Within MACE-MPA-0 (machine-learned potential), a substitutional antimony impurity at the sulfur site (3-fold site) in Tl2Cu2ZrS4 [P-1, no. 2] (1 in 12) is found to have an energy of substitution of 1.9 eV.
A neutral Co vacancy in SrCo2N2 [I4/mcm] (30-atom cell) was studied in optB88-vdW, where its calculated energy gap between occupied and unoccupied states equals 0.000 eV.